Computed values

Compound; Space group; System; Functional; Remark; Mean nearest-neighbour distance [angstrom]; Film thickness measured between the outermost atomic centers [angstrom]; Shortest interatomic distance d_min [angstrom]
monoclinic intermetallic Au3Cu2 (001) surface; #12; film 8.9 angstroms in thickness; r2SCAN meta-GGA; -; 2.598; 7.571; 2.564
TiCoGe2; P4/nmm; (100) surface, 7.4 Å film; r2SCAN meta-GGA; -; 2.425; 5.934; 2.257
hexagonal Cr4AlGeC2 (11-20) surface; #187; film 7.1 angstroms in thickness; r2SCAN meta-GGA; doubtful; 2.091; 6.001; 1.909
K2MnI5; I4mm; (100) surface, 4.2 Å film; HSE06 hybrid DFT; -; 2.945; 3.759; 2.724